crystal & symmetry & system & theory & remark & equilibrium activation energy Q for diffusion via Al vacancies in the Nb-rich limit, measured from its lowest-energy site [eV] & equilibrium activation energy Q for diffusion via Al vacancies in the Al-rich limit, measured from its lowest-energy site [eV] \\
\hline
niobium trialuminide & I4/mmm & dissolved Ti, chemical potentials bounded by the elemental phases or spontaneous vacancy formation, competing compounds not considered & RPBE on r²SCAN geometries & the same calculation in r2SCAN missed its lab check; this route is in doubt & 2.54 & 5.09 \\